DFT results

the Ba₄PtO₆(01-12) surface [R-3c, rhombohedral] (terminated by a half layer of Ba, with O beneath, from the bulk band edges) was studied in r2SCAN (remark: The ionisation energy lies outside the usual range, so it may be wrong), where its ionization potential equals 1.07 eV. The (010) surface of Ti [Cmcm] (ending in Ti over Ti and Ti) was studied in r2SCAN, where its moment within spheres of topmost atoms (Ti) equals 0.80 μB.